{"formula": "(110)-oriented CuSn4 surface", "sg": "Ccce, #68", "case": "thickness t = 11.1 Å", "xc": "PBEsol", "density of states within about 0.2 eV of the Fermi energy [states/eV per atom]": 0.463}
{"formula": "Ga3PBi2", "sg": "Imm2, #44", "xc": "PBEsol", "density of states within about 0.2 eV of the Fermi energy [states/eV per atom]": 0.076}
{"formula": "(110)-oriented CrTiHfN3 surface", "sg": "I4mm, #107", "case": "thickness t = 6.5 Å", "xc": "PBEsol", "density of states within about 0.2 eV of the Fermi energy [states/eV per atom]": 0.278, "spin polarization around the Fermi energy [%]": 5.17, "maximum site-projected spin moment [Bohr magnetons]": 2.363}
{"formula": "(111)-oriented L12 Ag3Mg surface", "case": "thickness t = 7.2 Å", "xc": "PBE+D3(BJ)", "remark": "doubtful: the k-mesh, or the interpolation on it, may be too coarse", "density of states within about 0.2 eV of the Fermi energy [states/eV per atom]": 0.415}
{"formula": "(001)-oriented TiSiGe surface", "sg": "P2/c, #13", "case": "thickness t = 9.0 Å", "xc": "PBEsol", "density of states within about 0.2 eV of the Fermi energy [states/eV per atom]": 0.570}
{"formula": "(11-20)-oriented WC-type TaC surface", "case": "thickness t = 10.6 Å", "xc": "PBEsol", "density of states within about 0.2 eV of the Fermi energy [states/eV per atom]": 0.611}
{"formula": "NiSi2", "sg": "Fm-3m, #225", "xc": "PBEsol", "density of states within about 0.2 eV of the Fermi energy [states/eV per atom]": 0.297, "avg. Fermi velocity vF [10⁵ m/s]": 6.581}
{"formula": "TiSnS4", "sg": "P2/m, #10", "case": "free-standing 2D crystal, 3-layer slab", "xc": "vdW-DF", "remark": "doubtful", "density of states within about 0.2 eV of the Fermi energy [states/eV per atom]": 0.152}